DFT results

With PBEsol ΔSCF on r2SCAN+rVV10 geometries, we obtain for a surface Ta atom (bonded to 5 N, and to S of the adsorbate; 0.6 Å below the adsorbate-free surface's top heavy atom) beside intact adsorbed EtSH on clean (100) facet of the cubic polymorph of TaN (distorted structure) (coverage 0.65 per nm²) (remark: its lab check passed, but had no case like this; the thin slab distorts; the surface is metastable, as it has a lower form; the slab is probably too thin, so it may be 0.4 eV off) a ΔE_B(Ta 4f7/2) relative to the substrate line of -0.17 eV. Calculations on a Ta atom (in C6H19N3OTa; bonded to 3 N and O, and to O of the surface) of the adsorbed product of the step O-Ta(NMe2)4* + H2O → O-Ta(NMe2)3(OH)* + HNMe2 (earlier: Ta(NMe2)5 binds at O-H and loses NMe2 as HNMe2) on (101) surface of α-cristobalite SiO2 with a single-silanol density of 4.9 nm⁻² (coverage 0.61 per nm²) with PBEsol ΔSCF on r2SCAN+rVV10 geometries (remark: not checked against measurements; the product may have lower forms; less sure for a transition metal in a compound) yield a core-level Ta 4f7/2 binding-energy shift (relative to Ta bonded to 5 N in gaseous Ta(NMe2)5) of 1.33 eV. Calculations on a Ta atom (bonded to 5 O) of gaseous pentaethoxotantalum (Ta(OEt)5) (isolated molecule) with r2SCAN ΔSCF on r2SCAN+rVV10 geometries (remark: its lab check passed, but lacked some of these elements; less sure for a transition metal in a compound) yield an E_B(Ta 4f7/2) − E_B(Ta 4f7/2 of Ta bonded to 5 Cl in gas-phase TaCl5) of -2.68 eV, an initial-state component of the Ta 4f7/2 binding energy shift with respect to Ta coordinated by 5 Cl atoms in gaseous TaCl5 of -2.81 eV and a screening term in ΔE_B(Ta 4f7/2) relative to Ta bound to 5 Cl in TaCl5(g) of 0.13 eV. With r2SCAN ΔSCF on r2SCAN+rVV10 geometries, we obtain for a Ta atom (in Cl4Ta; bonded to 4 Cl, and to 2 Ru of the surface) of the adsorbed product of the step TaCl5 → TaCl4* + Cl* on clean Ru(0001) (coverage 0.99 per nm²) (remark: not checked against measurements; the product may have lower forms; less sure for a transition metal in a compound) a Ta 4f7/2 binding energy shift relative to Ta bonded to 5 Cl in gas-phase TaCl5, with the work function of the adsorbate-free surface added of -4.63 eV, an initial-state Ta 4f7/2 binding energy shift (vs. Ta bound to 5 Cl in gaseous TaCl5, work function of the adsorbate-free surface added) of -1.56 eV and a final-state (FS) term of the Ta 4f7/2 CLS (ref. Ta bound to 5 Cl in TaCl5 gas, adsorbate-free surface WF added) of -3.07 eV.